Computed values

Calculations on TiNbP (space group Pnma) with r²SCAN yield an interband ε<sub>2</sub> at 0.5 eV of 64, an interband ε<sub>2</sub> at 0.75 eV of 43, an interband ε<sub>2</sub> at 1 eV of 34, an interband ε<sub>2</sub> at 1.25 eV of 29, an interband ε<sub>2</sub> at 1.5 eV of 29 and an interband ε<sub>2</sub> at 2 eV of 26.
Calculations on YSc<sub>4</sub>Mg<sub>2</sub> (space group Cmmm) with r²SCAN yield an interband ε<sub>2</sub> at 3 eV of 8.8 and an interband ε<sub>2</sub> at 5 eV of 5.4.
With r²SCAN, we obtain for Y4Zn2GaAl (space group R-3m) an interband ε<sub>2</sub> at 3 eV of 17 and an interband ε<sub>2</sub> at 5 eV of 5.1.
Calculations on Y<sub>4</sub>GeAsS<sub>2</sub> (space group P2/m) with r²SCAN yield an interband ε<sub>2</sub> at 0.5 eV of 2.8, an interband ε<sub>2</sub> at 0.75 eV of 1.2, an interband ε<sub>2</sub> at 1 eV of 2.0, an interband ε<sub>2</sub> at 1.25 eV of 3.5, an interband ε<sub>2</sub> at 1.5 eV of 6.4 and an interband ε<sub>2</sub> at 2 eV of 7.4.